First-principles data

* Ni2 Pd1 Si4 Zr1 in Pm, #6: PET-OMat-S (machine-learned potential) lowest optical phonon at the zone centre (negative if imaginary) 80.87 cm⁻¹
* CoNiB2 in Amm2: DFT (r2SCAN) density of states within about 0.2 eV of the Fermi level 0.497 states/eV per atom, mean Fermi velocity 3.448 10⁵ m/s
* WMoS3Se, sheet: DFT (PBE) (remark: doubtful) electron affinity 4.2 eV
* Mo2 Nb1 W1 in Fm-3m, #225: SevenNet-0 (machine-learned potential) energy of formation -0.2 eV/atom